## indium arsenide (space group F-43m), in shear on (110) along [1-10], other stresses relaxed
DFT (r2SCAN) results
remark: on a coarse k-mesh that may miss the band edges
band gap at the r2SCAN maximum stress: 0.00 eV